Computed values

Compound  System  Functional  Remark  O K-edge absorption onset at a cross section of 0.25 Mb [eV]  E_centroid (O K-edge XAS, 528–548 eV) [eV]  O K-edge NEXAFS peak energy (sole peak) [eV]
InGaZnO4 in a low-density amorphous state at 4.75 g/cm³  O atom (neighbours Ga at 1.83 Å (which has 4 O), Ga at 1.84 Å (4 O), Zn at 2.03 Å (4 O)), melt-quench model no. 2, without defects, 1 eV smearing, energy calibration from the experimental ZnO peak position  LAK with a full core hole on r2SCAN geometries  such values missed their lab check; a learned potential made the glass  532.65  538.40  534.9